First-principles data

| crystal | space group | theory | logarithmic average phonon frequency ω_log in r2SCAN [meV] | r2SCAN-calculated λ × mean-squared phonon energy [meV²] |
|---|---|---|---|---|
| Ca3Ni7B2 | R-3m | DFT-r2SCAN | 23.5 | 141 |